## bare TiN(100) slab, reaction Mo(MeCp)(CO)2(NO) → O* + C8H7MoNO2* (Mo(MeCp)(CO)2(NO) = dicarbonyl(methylcyclopentadienyl)(nitrosyl)molybdenum) at a full inhibitor layer of acetic acid (bound by AcOH → C2H3O2* + ½ H2; 5.6 per nm²), less one molecule per cell,, 1.78 nm² cell, gas at 10 Pa
transition-state theory on optB88-vdW//r2SCAN+rVV10 results
remark: not checked against measurements; with estimated vibrations
log10 of the reaction probability per collision (250 °C): -0.1